Compound  Space group  System  Functional  Remark  Formation energy E_f [eV]
CsBe2BO3F2  R32  neutral F vacancy, 36-atom cell, from the pure elements  DFT-r2SCAN  doubtful: it includes the strain energy of another functional's geometry  7.0
TiTaC2  R-3m  neutral N interstitial, 28-atom cell, from the pure elements  DFT-PBEsol  -  3.7
Ti-Ta-Ni-Al compound Ti₂TaNi₂Al₁₁  P4mm  neutral vacancy on the Ni sublattice (next to 12 Al), 32-atom cell, μi = μi(pure element)  DFT-PBE  -  2.3
gallium antimonide GaSb  P3m1  neutral Ga-on-Sb antisite, 36-site supercell, μ_Sb at the Sb-rich limit  DFT-PBEsol  doubtful  1.1
GeSi₃  R3  neutral Ge interstitial, 24-site supercell, μ_Si at the Si-rich limit  SevenNet-0 (machine-learned potential)  -  2.3
Bi₄P₂Te₅Se  P3m1  neutral vacancy on the Bi sublattice (site 2 of 4), 36-atom cell, μi = μi(pure element)  revPBE+D3(BJ)  doubtful: it includes the strain energy of another functional's geometry  1.8
scandium aluminum nitride ScAlN₂  P3m1  neutral Cu interstitial defect, 36-atom cell, μi = μi(pure element)  DFT (LDA)  doubtful: it includes the strain energy of another functional's geometry  3.7
indium aluminum antimonide InAl₂Sb₃  I4̄m2  neutral vacancy on the Al sublattice, 30-atom cell, μi = μi(pure element)  DFT-PBEsol  -  2.4